AgPbSeF in P4/nmm
functional: N12
E_form: -1.04 eV/atom

LaAgTe in P4/nmm
functional: PBEsol
E_form: -0.87 eV/atom

Si5C in P-6m2, -3% uniaxial strain along [1-100]
functional: r2SCAN
remark: without LO-TO splitting
maximum zone-center phonon frequency (no LO-TO splitting): 736 cm^-1

IrNiCu in I4mm
functional: SevenNet-0 (machine-learned potential)
Voigt–Reuss–Hill shear modulus: 71.30 GPa
Hill Young's modulus E_H: 196.2 GPa
elastic stiffness constant C11: 409.4 GPa
elastic stiffness constant C12: 175.5 GPa
elastic stiffness constant C13: 228.0 GPa
elastic stiffness constant C33: 305.2 GPa